First-principles data

## K₂MnO₇P₂ [P2₁/c]
r2SCAN+U results
average Bader volume of K: 18.5 Å^3
average Bader volume of Mn: 10.2 Å^3
average Bader volume of P: 2.9 Å^3
average Bader volume of O: 15.6 Å^3